{"formula": "GeMgNi", "sg": "Pnma, no. 62", "case": "single-crystalline, (101) top surface, in-plane current with I ⟂ [010], specularity parameter p = 0 at all surfaces", "xc": "r2SCAN + a Boltzmann size-effect model", "remark": "not checked against measurements; its bulk resistivity comes from a calculation that missed its lab check", "electrical resistivity at T = 295 K for a square cross-section interconnect line with 5 nm width [micro-ohm cm]": 69.4, "electrical resistivity at T = 295 K for a square cross-section interconnect line with 10 nm width [micro-ohm cm]": 46.1, "electrical resistivity at T = 295 K for a square cross-section interconnect line with 20 nm width [micro-ohm cm]": 34.3}
{"formula": "the reaction Si2H6* → SiH3SiH2* + H* on W(110)", "xc": "rev-vdW-DF2", "remark": "this method missed its lab check; an adsorbate has partly split; it probably has a faster way to split; further bonds break past the saddle", "E_a from the adsorbed reactant [eV]": 0.03}
{"formula": "hexagonal wurtzite Al₀.₆₇Sc₀.₃₃N with 2.08% anion-site As doping", "case": "zero external stress, random alloy modelled by one Al₃₂Sc₁₆N₄₇As SQS", "xc": "r2SCAN meta-GGA", "piezoelectrically stiffened longitudinal sound velocity along the c axis [km s⁻¹]": 8.80}
{"formula": "wurtzite AlN with Zn on 8.33% of the cation sites and Si on 8.33% of the cation sites", "case": "(0001) film at +1% biaxial strain, one quasi-random Al40Zn4Si4N48 cell, uniform polarization reversal through the layered hexagonal structure", "xc": "r2SCAN meta-GGA", "remark": "the same calculation in r2SCAN+rVV10 missed its lab check; real films switch at far lower fields", "ideal coercive field from the steepest point of the switching energy profile, forward [MV/cm]": 35.7, "intrinsic coercive field from max. dE/dP along the path, backward switching [MV/cm]": 36.2}
{"formula": "amorphous InGaO_x (In/Ga = 1/5)", "case": "Ga atom (bonded to 4 O at 1.78 to 1.89 Å), quenched sample no. 2, free of defects", "xc": "r2SCAN meta-GGA", "remark": "such values missed their lab check; a learned potential made the glass", "C_Q (e²qQ/h) of ⁷¹Ga [MHz]": 12.8, "EFG tensor asymmetry": 0.88}
{"formula": "oxygen vacancy in amorphous indium–zinc oxide (In:Zn atomic ratio 1:2)", "case": "averaged over sites, E_F = CBM, ½O₂ reference", "xc": "r2SCAN meta-GGA", "remark": "a learned potential made the glass; not checked against measurements; some of its traps are shallow in r2SCAN, and may ionise in a larger cell", "defect formation energy E^f[X^q] for q = 0 [eV]": 3.37}
{"formula": "W-terminated WC-type WC(0001) / fcc Cu(111) junction", "case": "sequence from the lowest layer up, 3:4 near-coincidence of surface cells, strains within 0.1%, 30° rotation between one crystal's close-packed rows and the next's", "xc": "PBEsol with spin–orbit coupling + Landauer transport", "remark": "the same calculation in r2SCAN missed its lab check on sharp joins of pure metals; an idealized interface", "specific resistance [fΩ m²]": 12.8, "average electron backscattering probability at the interface for incidence from the lower WC [%]": 71.3, "mean electron reflectivity seen from the upper Cu [%]": 94.2, "Landauer conductance per unit area [×10¹⁵ S/m²]": 0.06442}
{"formula": "SiCl₄ on a fluorinated bixbyite In₂O₃(111) slab with 10.1 surface F per nm²", "case": "coverage 0.56 per nm², reacted: split into SiFCl2 (with F from the surface, on In and O) and 2 × Cl (on In), 2 Si-Cl bonds opened", "xc": "rev-vdW-DF2//r2SCAN+rVV10", "remark": "not checked against measurements; one of several forms of this termination; other products may be lower", "reactive adsorption energy from the gas (negative if exothermic) [eV]": -1.68}
{"formula": "an adlayer of atomic N on Si-terminated CoSi2(111)", "case": "1.12 nm² cell", "xc": "RPBE//rev-vdW-DF2", "remark": "not checked against measurements; the surface itself rearranges; may be far too high, as forms that rebuild the surface were set aside", "average formation energy per adsorbate at a coverage of 13.5 nm⁻², relative to gas-phase N₂ [eV]": 0.15}
{"formula": "amorphous HfO₂ with 6.7 OH groups/nm²", "case": "C atom (in C3H9Si; bonded to 3 H and Si; one of 3 alike) of the adsorbed product of the step O-H* + SiMe3(NMe2) → O-SiMe3* + HNMe2, adsorbed at a surface density of 0.84 × 10¹⁴ per cm²", "xc": "r2SCAN ΔSCF on r2SCAN+rVV10 geometries", "remark": "not checked against measurements; one small patch, and a learned potential made the glass; the product may have lower forms", "shift in carbon 1s binding energy from its value for C bonded to 3 H and one Si in N,N-dimethyltrimethylsilylamine vapour [eV]": -1.19, "initial-state shift ΔE_init(C 1s) relative to C bonded to 3 H and Si in a free Me3SiNMe2 molecule [eV]": -0.13, "C 1s binding energy shift due to final-state screening (reference: carbon attached to 3 H and one Si in an isolated SiMe3(NMe2) molecule) [eV]": -1.06}
{"formula": "gas-phase dissociative electron attachment e⁻ + WO(NMe2) → WO⁻ + NMe2", "xc": "B2GP-PLYP-D3(BJ)//ωB97X-D3(BJ)", "remark": "not checked against measurements", "thermochemical threshold at 0 K [eV]": 2.76}
{"formula": "CH2C(O)CH2O adsorbed on Cu(111)", "xc": "RPBE//rev-vdW-DF2", "remark": "the same calculation in rev-vdW-DF2 missed its lab check", "formation energy (gas-phase references: CH₄, H₂O, H₂) [eV]": 5.88}